r2SCAN gives tetragonal PdCuH in P4/nmm an enthalpy of formation of 0.0 eV atom⁻¹.
r2SCAN gives the (103) surface of SrAu4Cd2 in I4/mmm a vacuum work function of 4.0 eV.
r2SCAN gives orthorhombic La4CoSn8 in Pmm2 a bulk modulus B0 of 55 GPa.
r2SCAN+rVV10 predicts that orthorhombic La3Si2O in Cmmm has a G-modulus of 45 GPa and a Young's modulus of 115 GPa.
r2SCAN gives tetragonal Cd2GeSiP4 in I-4 an optical dielectric constant calculated with r2SCAN of 10.15.
r2SCAN predicts that the (103) surface of ScZr2N2 in Immm (remark: on (103), nearest to Zr) has a r²SCAN co-adsorption energy of adjacent NH3 fragments of -2.34 eV.
r2SCAN+rVV10 predicts that triclinic NiB12S11O54 in P1 (remark: the magnetic order is undecided) has a maximum local moment m_max of 0.84 Bohr magnetons, a μ_0M_s of 0.03 T and an energy by which FM order is favored over the best competing order of 0.0 meV per magnetic atom.
r2SCAN+rVV10 gives a (10-1) slab of monoclinic KAgHfTe3 in P2_1/m an ionization potential (IP) of 2.9 eV.
r2SCAN+rVV10 gives rock salt TlCl in Fm-3m a mass density of 6.17 g/cm³, a decomposition energy (negative if stable) of 37 meV/atom and an E_coh of 2.99 eV atom⁻¹. In experiments on it, the density is 6.37 g/cm³ (NaCl structure). In experiments on TlCl (Pm-3m), the cohesive energy is 2.6 eV per atom.
r2SCAN+rVV10 gives orthorhombic MgSiN2 in Pna21 an atomic volume of 11 Å3/atom.
r2SCAN+rVV10 predicts that orthorhombic TbBiCl6 in Amm2 (remark: 4f moments left out) has a net magnetic moment μ of 0.0 μB/atom.
r2SCAN+rVV10 gives Cd4BeS5 in I-4 a net magnetic moment μ of 0.0 μB/atom.
r2SCAN gives monoclinic Bi3AsSe3 in P2_1/m an atomic volume of 31 Å3/atom.
r2SCAN+rVV10 predicts that La2Sn5 in Cmmm has a mass density of 7.38 g/cm³, a decomposition energy (negative if stable) of -7 meV/atom, an E_coh of 4.37 eV atom⁻¹ and a DOS at the Fermi level of 0.37 per eV per atom.
the study of a defect (r2SCAN, against HSE06's band edges) gives the O vacancy (V_O) in monoclinic CaZrGe2O7 in C2 a defect formation energy (DFE) with EF at the center of the band gap, under defect-favoring growth conditions of 1.27 eV.
evGW0 gives orthorhombic CdBeS2 in Pna2_1 a calculated band-gap energy of 4.2 eV.